{"formula": "In2Al2P3As", "sg": "Amm2", "xc": "r²SCAN", "density [g/cm³]": 3.976, "mean distance to the nearest neighbour [Å]": 2.439, "lattice constant a [Å]": 4.059, "lattice constant b [Å]": 8.090, "lattice constant c [Å]": 11.48, "mean distance from the As site to its 4 nearest neighbours [Å]": 2.520}
{"formula": "TaTiSi", "sg": "Fmmm", "case": "at the lattice parameters of HfTiSi", "xc": "LDA", "density of states within about 0.2 eV of the Fermi level [states/eV per atom]": 0.742}
{"formula": "Fr2RbH3", "sg": "I4/mmm", "case": "-1% equibiaxial strain in (100)", "xc": "revTPSS", "computed smallest direct gap [eV]": 2.588}
{"formula": "Na3ClF2", "sg": "P-3m1", "xc": "LDA", "energy of formation [eV per atom]": -2.6}
{"formula": "SnHfS4", "sg": "R3m", "xc": "optB88-vdW", "energy of formation [eV per atom]": -1.0}
{"formula": "NiAu4", "sg": "I4/m", "xc": "HSE", "computed band gap [eV]": 0.0}
{"formula": "Ba2ScBiO6", "sg": "R-3", "xc": "TM", "volume [Å³ per atom]": 15}
{"formula": "MgSr2Al7", "sg": "P-4m2", "xc": "GGA-PBEsol", "shear modulus (Hill average) [GPa]": 38.66, "Young's modulus (Hill average) [GPa]": 93.77, "elastic constant C11 [GPa]": 95.28, "elastic constant C12 [GPa]": 29.60, "elastic constant C13 [GPa]": 30.14, "elastic constant C33 [GPa]": 122.2}
{"formula": "Zr3TiO", "sg": "Pm-3m", "xc": "LDA", "density of states within about 0.2 eV of the Fermi level [states/eV per atom]": 0.849}
{"formula": "NbNi3", "sg": "Pm-3m", "xc": "LDA", "remark": "without LO-TO splitting", "top optical phonon [cm⁻¹]": 253}
{"formula": "CaPt3B", "sg": "P4mm", "xc": "PET-OMAD-S (machine-learned potential)", "energy of formation [eV per atom]": -0.7}
{"formula": "Sr2ZnAl6", "sg": "C2/m", "case": "at the lattice parameters of Ca2ZnAl6", "xc": "HSE", "computed band gap [eV]": 0.0}
{"formula": "AgGaGeSe4", "sg": "I-4", "xc": "ωB97X", "volume [Å³ per atom]": 26}
{"formula": "SnO2", "sg": "Pbca", "xc": "HISS", "computed smallest direct gap [eV]": 4.196, "experiment": "SnO2 (rutile, P42/mnm): band gap 3.5 eV"}
{"formula": "Hf6ScInN2", "sg": "Amm2", "xc": "r²SCAN", "density [g/cm³]": 11.48, "mean distance to the nearest neighbour [Å]": 2.372, "lattice constant a [Å]": 9.474, "lattice constant b [Å]": 3.222, "lattice constant c [Å]": 11.93, "mean distance from In to its 11 nearest neighbours [Å]": 3.130}
{"formula": "Sr3SSe2", "sg": "Immm", "xc": "GGA-PBEsol", "static permittivity": 12}
{"formula": "zircon-type scandium vanadate", "sg": "I4_1/amd", "xc": "r²SCAN", "energy of formation [eV per atom]": -3.1}
{"formula": "PbCdSn2Te4", "sg": "P2/m", "case": "[001] axis strained uniaxially by -0.8%", "xc": "HSE", "energy relative to the unstrained cell [meV/atom]": 0.310, "uniaxial stress, positive in tension [GPa]": -0.386}
{"formula": "dimolybdenum carbide (Mo2C)", "sg": "P-3m1", "xc": "BEEF-vdW", "energy of formation [eV per atom]": -0.1, "experiment": "Mo2C (phase not stated): formation enthalpy -11 kcal/mol (298 K, combustion calorimetry)"}
{"formula": "A15 Mo3Ga", "sg": "Pm-3n", "xc": "GGA-PBEsol", "bulk modulus [GPa]": 249}
{"formula": "Cd2AsI", "sg": "I-42d", "xc": "GGA-PBEsol", "mean electron mass [electron masses]": 0.07}
{"formula": "Rb2LiOCl", "sg": "P4/mmm", "xc": "r²SCAN", "mean lattice thermal conductivity at 300 K [W/(m K)]": 4.105, "lattice thermal conductivity across the c axis at 300 K [W/(m K)]": 1.446, "lattice thermal conductivity along the c axis at 300 K [W/(m K)]": 9.423, "mean lattice thermal conductivity at 300 K with a single isotope of each element [W/(m K)]": 4.272}
{"formula": "PbB2GeO6", "sg": "R-3", "xc": "HSE", "remark": "without LO-TO splitting", "top optical phonon [cm⁻¹]": 1255}
{"formula": "Ag2AlBS4", "sg": "I-4", "case": "-0.75% equibiaxial strain in (001)", "xc": "HSE", "computed smallest direct gap [eV]": 3.447}
{"formula": "NaBaSrO6I", "sg": "R3", "xc": "GGA-PBEsol", "shear modulus (Hill average) [GPa]": 22.81, "Young's modulus (Hill average) [GPa]": 59.16, "elastic constant C11 [GPa]": 78.36, "elastic constant C12 [GPa]": 23.83, "elastic constant C13 [GPa]": 35.94}
{"formula": "Mg6Ir2Au", "sg": "P-3m1", "xc": "PET-OMAD-S (machine-learned potential)", "lowest optical phonon at the zone centre (negative if imaginary) [cm⁻¹]": 43.41}
{"formula": "BeCdZn2S4", "sg": "Amm2", "xc": "vdW-DF2", "mean electron mass [electron masses]": 0.18}
{"formula": "Na2Hf2O5", "sg": "C2/m", "xc": "GGA-PBEsol", "lowest optical phonon at the zone centre (negative if imaginary) [cm⁻¹]": 40.86, "mean electronic relative permittivity": 3.075, "long-wavelength refractive index (mean over directions)": 1.753}
{"formula": "HfPd", "sg": "P4/nmm", "xc": "MACE-MPA-0 (machine-learned potential)", "volume [Å³ per atom]": 18}
{"formula": "Rb3AuI2", "sg": "Immm", "xc": "PET-MAD-S 1.6 (machine-learned potential)", "volume [Å³ per atom]": 48}
{"formula": "BaP2", "sg": "I41/amd", "xc": "r²SCAN", "remark": "doubtful", "density of states within about 0.2 eV of the Fermi level [states/eV per atom]": 0.285}
{"formula": "W2Ni6Mg3Zn", "sg": "I4mm", "xc": "MS-B86bl", "energy of formation [eV per atom]": -0.1}